Calculated properties

Formula, Space group, System, Functional, Remark, Result, experiment
(11-20) Cd2AsCl surface, "R3m, No. 160", t_film = 8.8 Å, DFT (PBE), -, ionization energy 5.17 eV, -
Al4P3As, "R3m, No. 160", "Se(As) center, substitution level 1/4", DFT (PBE), -, a 3.929 angstrom; cell parameter along the c axis 38.45 angstrom; average distance from the dopant site to its 4 nearest neighbors 2.546 angstrom; atomic volume change ΔΩ/Ω0 -0.381 %, -
Sn2Ge2TeSe3, "Cm, No. 8", -, MACE-MPA-0 (machine-learned potential), -, ΔEf -0.29 eV/atom, -
anatase-type SnO2, -, -, HSE06@PBE, -, calculated max. energy gap near EF 2.921 eV; calculated E_gap (HOMO-LUMO) 2.921 eV, SnO2 (tetragonal): band gap = 3.6 eV (bulk value)
ScInN2, "P3m1, No. 156", "C(N) center (next to 3 In and 1 Sc), substitution level 1/18", DFT (PBE), -, total spin moment per cell 1 μB; highest spin magnetic moment among all atomic sites 0.424 μB, -
(11-20) K5Cl3Br2 surface, "R-3m, No. 166", t_film = 6.8 Å, AM05, doubtful: it includes the strain energy of another functional's geometry, specific surface energy 0.25 J/m^2, -
(001) FeSb2 surface, "Pnnm, No. 58", t_film = 6.6 Å, DFT (PBE), -, E_vac − EF 4.15 eV, -
Hf4Ti2C3N3, C2/m, -, DFT (r2SCAN), -, D(E) averaged from about 0.4 eV below to about 0.4 eV above EF 0.250 states/eV per atom, -
Mo2S3Se, "P3m1, No. 156", "neutral Va(S) center (site 3 of 3), 24-atom supercell, referenced to the pure elements", PBE+D3(BJ), -, ΔEf 3.45 eV, -
WMoS4, "P-6m2, No. 187", -, PBE+D3(BJ), -, a 3.152 angstrom; cell parameter along the c axis 12.12 angstrom, -
Th4As3PTe4, "I-42m, No. 121", -, r²SCAN+SOC, -, atomic volume 27.4 Å³/atom, -
PbS, -, "(001) thin film, ≈12-Å-thick layer", rVV10, -, a 4.174 angstrom; mean nearest-neighbour distance 2.821 angstrom; distance between the outermost atomic planes 9.004 angstrom, -
(0001) covellite CuS surface, "P6_3/mmc, No. 194", t_film = 21.6 Å, DFT (PBE), -, D(E) averaged from about 0.2 eV below to about 0.2 eV above EF 0.250 states/eV per atom, -
WSeTe, "P6_3mc, No. 186", "Cl(Se) center, substitution level 1/8", DFT-LDA, -, calculated max. energy gap near EF 0.580 eV; calculated E_gap (HOMO-LUMO) 0.000 eV, -
CdF2, -, "(111) thin film, ca. 10 Å thick, outermost fluorine exchanged for bromine", DFT (r2SCAN), -, calculated lowest direct band-gap energy E_dir 2.685 eV, -
(010) FeCoB2 surface, "Pmc2_1, No. 26", t_film = 7.8 Å, DFT (PBEsol), -, E_vac − EF 4.78 eV, -
Na2CO3, "C2/m, No. 12", "B(C) center, 12.5% B doping", HSE06@PBE, -, calculated max. energy gap near EF 4.596 eV; calculated E_gap (HOMO-LUMO) 1.134 eV; total spin moment per cell 0.990 μB; highest spin magnetic moment among all atomic sites 0.176 μB, -
(010) Mg2CdHg2S2Te3 surface, "Cm, No. 8", t_film = 4.4 Å, DFT (PBE), -, CBM depth below vacuum 3.36 eV, -
(111) γ′-TaCo3 surface, -, t_film = 4.1 Å, DFT (PBEsol), -, specific surface energy 3.00 J/m^2, -
CaZn2As2, "P-3m1, No. 164", "Mg(Zn) center, substitution level 1/12", PET-OMat-S+D3(BJ) (machine-learned potential), -, energy of substitution -0.73 eV, -
MoGeSi, P21/m, -, PET-OMAD-S (machine-learned potential), -, ΔEf -0.40 eV/atom, -
TiMo2ReS8, Pmm2, "Se substituting for S (next to 2 Mo and 1 Ti), 1 in 16", DFT (PBE), doubtful: it includes the strain energy of another functional's geometry, energy of substitution 0.30 eV, -
(100) GaAlN2 surface, "Pmn2_1, No. 31", t_film = 7.9 Å, HSE06@PBE, -, ionization energy 6.61 eV, -
WMoSe2Te2, "P3m1, No. 156", "neutral Va(W) center, cell size N_atoms = 24", PBE+D3(BJ), -, mean radial shift ⟨Δr⟩ of the defect's first neighbours (negative if inward) -0.014 angstrom; largest atomic shift in the host crystal 0.339 angstrom, -